DFT results

rVV10 gives the neutral Se vacancy (site 1 of 3) in trigonal Hf2S5Se3Ta2 in P3m1, #156 (36-atom cell) (remark: doubtful: the cell's symmetry or starting geometry may have kept it from a lower structure) a density of states within about 0.4 eV of the Fermi level of 0.506 states/eV per atom.
optB88-vdW gives the neutral Zn vacancy in tetragonal AuGaSrZn2 in I4mm, #107 (25-atom cell, from the pure elements) (remark: doubtful: it includes the strain energy of another functional's geometry) a formation energy of 0.64 eV.
hybrid DFT (HSE06) predicts that a 2D form of monoclinic Br6Ge2Pb in C2/m, #12 (2 layers) has a theoretical smallest direct gap of 3.306 eV and a hole mass (harmonic mean over directions) of 1.932 m_e.
hybrid DFT (HSE06) gives S at the P position (next to 4 In) in orthorhombic AlAs3In4P2 in Imm2, #44 (1 in 6) a theoretical widest gap near the Fermi level of 0.862 eV and a theoretical gap between filled and empty levels of 0.000 eV.